Computed values

aluminum nitride, C_Al defect, charge +2, spin 1/2, about Cs symmetry, nucleus: Al with 4 N at 1.88 to 1.90 Å, 3.37 Å from the atom with the most spin | DD-PBE0 on HSE06 geometries (remark: the isotropic part lacks core polarization) | a_iso(²⁷Al): 0.87 MHz | axial hyperfine coupling constant b of ²⁷Al with A∥ = a + 2b: 0.59 MHz
α-alumina, N_i defect, charge +1, spin 1, about C1 symmetry, nucleus: Al with 6 O at 1.79 to 1.99 Å, 2.4 Å from the atom with the most spin | HSE06 (remark: a lower, rearranged state exists; the ground state is unsure; the isotropic part lacks core polarization) | a_iso(²⁷Al): 11.0 MHz | axial hyperfine coupling constant b of ²⁷Al with A∥ = a + 2b: 2.11 MHz